Calculated properties

## the gas-phase dissociative electron attachment e⁻ + CF3OCF=CF2 → CF2OCFCF2 + F⁻, parent molecule: perfluoro(methyl vinyl ether)
B2GP-PLYP-D3(BJ)//ωB97X-D3(BJ) results
remark: not checked against measurements
0 K thermochemical threshold energy: 1.97 eV

## gas-phase dissociative ionization e⁻ + SiMe2(tBu) → SiMe(tBu)⁺ + CH3 + 2 e⁻
PBE0-D3(BJ)//ωB97X-D3(BJ) results
remark: not checked against measurements
0 K thermochemical threshold energy: 10.03 eV

## gas-phase dissociative electron attachment e⁻ + MoCl3(OMe) → MoCl3⁻ + OCH3
r2SCAN-D4//ωB97X-D3(BJ) results
remark: not checked against measurements
0 K thermochemical threshold energy: 1.01 eV

## gas-phase dissociative ionization e⁻ + SiI(NMe2)2 → Si(NMe2)2 + I⁺ + 2 e⁻
B2GP-PLYP-D3(BJ)//ωB97X-D3(BJ) results
remark: not checked against measurements
0 K thermochemical threshold energy: 11.82 eV

## gas-phase dissociative electron attachment e⁻ + GaMe2(NCO) → GaMe2⁻ + NCO
B2GP-PLYP-D3(BJ)//ωB97X-D3(BJ) results
remark: not checked against measurements
0 K thermochemical threshold energy: 3.90 eV

## gas-phase dissociative electron attachment e⁻ + SiCpCl3 → SiCl3⁻ + Cp
ωB97M-V//ωB97X-D3(BJ) results
remark: not checked against measurements
0 K thermochemical threshold energy: 0.22 eV

## dissociative attachment process e + PH2Br → H + PHBr⁻ in the gas phase
B2GP-PLYP-D3(BJ)//ωB97X-D3(BJ) results
remark: not checked against measurements
0 K thermochemical threshold energy: 1.68 eV

## gas-phase reaction e + TaCl3(OH) → OH⁺ + TaCl3 + 2e
PBE0-D3(BJ)//ωB97X-D3(BJ) results
remark: not checked against measurements; a ground state's spin is unsure
0 K thermochemical threshold energy: 17.80 eV

## gas-phase dissociative ionization e⁻ + EtPO3H2 → PO(OH)2⁺ + C2H5 + 2 e⁻, parent molecule: ethylphosphonic acid
r2SCAN-D4//ωB97X-D3(BJ) results
remark: not checked against measurements
0 K thermochemical threshold energy: 11.66 eV

## e + Si(CF3)Cl3 → CF3 + SiCl3+ + 2e (dissociative ionization, gas phase)
B2GP-PLYP-D3(BJ)//ωB97X-D3(BJ) results
remark: not checked against measurements
0 K thermochemical threshold energy: 11.35 eV

## electron-impact ion-pair formation from gas-phase WHCl4 giving WCl4⁺ and H⁻
r2SCAN-D4//ωB97X-D3(BJ) results
remark: not checked against measurements
0 K thermochemical threshold energy: 9.21 eV

## gas-phase electron-impact dissociative ionization e + WSCl → WCl⁺ + S + 2e
ωB97M-V//ωB97X-D3(BJ) results
remark: not checked against measurements
0 K thermochemical threshold energy: 13.36 eV

## gas-phase dissociative electron attachment e⁻ + YH(vinyl)2 → YH(vinyl)⁻ + C2H3
CCSD(T)//ωB97X-D3(BJ) results
remark: not checked against measurements
0 K thermochemical threshold energy: 2.62 eV

## gas-phase dissociative ionization e⁻ + NHtBu → (CH3)2CNH + CH3⁺ + 2 e⁻, parent molecule: tert-butylaminyl radical
PBE0-D3(BJ)//ωB97X-D3(BJ) results
remark: not checked against measurements
0 K thermochemical threshold energy: 10.67 eV

## dissociative attachment process e + HfHCl3 → H + HfCl3⁻ in the gas phase
PBE0-D3(BJ)//ωB97X-D3(BJ) results
remark: not checked against measurements
0 K thermochemical threshold energy: 1.93 eV

## gas-phase ion-pair formation e⁻ + PH2(tBu) → PH(tBu)⁺ (rearranged) + H⁻ + e⁻
CCSD(T)//ωB97X-D3(BJ) results
remark: not checked against measurements
0 K thermochemical threshold energy: 9.49 eV